{"formula": "a-InGaZnO4", "case": "Zn atom (bonded to 5 O; to 4 O without the defect; 2.16 Å from the defect) at interstitial H (charge -1; as a hydroxyl; nearest metals Zn at 2.2 Å, Ga at 2.4 Å, Ga at 2.6 Å, In at 2.7 Å and Ga at 3.1 Å)", "xc": "r2SCAN", "remark": "not checked against measurements; a learned potential made the glass; the structure isn't a minimum in HSE06; metals trap two of the electrons, and in HSE06 such forms are almost never as stable as charge +1; includes a lasting rearrangement of the glass; without the cell's charged background, about 0.2 eV higher per unit of positive charge; with the core hole its sign may differ", "Zn 1s binding energy shift in the initial-state approximation, relative to the Zn mean in the pristine film [eV]": 0.23, "Zn 1s binding energy shift without final-state effects, relative to the same atom in the absence of the defect [eV]": -0.13}
{"formula": "amorphous InGaZnO_x (In/Ga/Zn molar ratio 5/1/6)", "case": "Zn atom (bonded to 5 O; to 4 O without the defect; 3.80 Å from the defect) at an O vacancy holding one H (charge -1; as H on metal; the missing O was bonded to 2 In and 2 Zn; nearest metals In at 1.6 Å, In at 1.9 Å, In at 2.5 Å, Zn at 2.5 Å and Zn at 2.8 Å)", "xc": "r2SCAN", "remark": "not checked against measurements; a learned potential made the glass; it may ionize in a larger cell; metals trap two of the electrons, and in HSE06 such forms are almost never as stable as charge +1; includes a lasting rearrangement of the glass; without the cell's charged background, about 0.2 eV higher per unit of positive charge; with the core hole its sign may differ", "Zn 1s binding energy shift in the initial-state approximation, relative to the Zn mean in the pristine film [eV]": -0.21, "Zn 1s binding energy shift without final-state effects, relative to the same atom in the absence of the defect [eV]": -0.13}
{"formula": "amorphous InGaZnO_x (In/Ga/Zn molar ratio 1/1/2)", "case": "Zn atom (with a share of the trapped electrons; neighbours O at 1.91, 1.95 and 2.02 Å; nearest metal In at 2.60 Å; 2.06 Å from the defect) at an O vacancy holding one H (charge -1; as H on metal; the missing O was bonded to 2 Ga and 1 Zn; nearest metals In at 1.8 Å, Zn at 2.1 Å, Ga at 2.7 Å, In at 3.0 Å and Ga at 3.1 Å)", "xc": "r2SCAN", "remark": "not checked against measurements; a learned potential made the glass; it may ionize in a larger cell; metals trap two of the electrons, and in HSE06 such forms are almost never as stable as charge +1; without the cell's charged background, about 0.2 eV higher per unit of positive charge; with the core hole its sign may differ", "Zn 1s binding energy shift in the initial-state approximation, relative to the Zn mean in the pristine film [eV]": 0.23, "Zn 1s binding energy shift without final-state effects, relative to the same atom in the absence of the defect [eV]": 0.43}
{"formula": "amorphous ternary oxide containing indium and zinc in a mole ratio of 1 to 3", "case": "Zn atom (bonded to 4 O; 3.35 Å from the defect) (the higher in shift of 2 such) at an O vacancy (charge +2; the missing O was bonded to 1 In and 3 Zn; nearest metals Zn at 1.7 Å, In at 2.0 Å, Zn at 2.6 Å, Zn at 3.1 Å and Zn at 3.2 Å)", "xc": "r2SCAN", "remark": "not checked against measurements; a learned potential made the glass; without the cell's charged background, about 0.2 eV higher per unit of positive charge; with the core hole its sign may differ", "Zn 1s binding energy shift in the initial-state approximation, relative to the Zn mean in the pristine film [eV]": 0.17, "Zn 1s binding energy shift without final-state effects, relative to the same atom in the absence of the defect [eV]": 0.11}
{"formula": "amorphous In-Zn oxide (In:Zn = 1:1)", "case": "Zn atom (bonded to 4 O; 3.54 Å from the defect) at an O vacancy holding one H (charge +1; as H on metal; the missing O was bonded to 3 In and 1 Zn; nearest metals Zn at 1.9 Å, In at 2.2 Å, In at 2.6 Å, In at 2.7 Å and Zn at 2.7 Å)", "xc": "r2SCAN", "remark": "not checked against measurements; a learned potential made the glass; without the cell's charged background, about 0.2 eV higher per unit of positive charge; with the core hole its sign may differ", "Zn 1s binding energy shift in the initial-state approximation, relative to the Zn mean in the pristine film [eV]": 0.31, "Zn 1s binding energy shift without final-state effects, relative to the same atom in the absence of the defect [eV]": -0.03}
{"formula": "amorphous InGaZnO_x (In/Ga/Zn molar ratio 1/1/4)", "case": "Zn atom (bonded to 4 O; 3.37 Å from the defect) at interstitial H (charge +1; as a hydroxyl; nearest metals Zn at 2.3 Å, Zn at 2.4 Å, Zn at 2.4 Å, Zn at 2.6 Å and Zn at 2.7 Å)", "xc": "r2SCAN", "remark": "not checked against measurements; a learned potential made the glass; includes a lasting rearrangement of the glass; without the cell's charged background, about 0.2 eV higher per unit of positive charge; with the core hole its sign may differ", "Zn 1s binding energy shift in the initial-state approximation, relative to the Zn mean in the pristine film [eV]": -0.18, "Zn 1s binding energy shift without final-state effects, relative to the same atom in the absence of the defect [eV]": -0.06}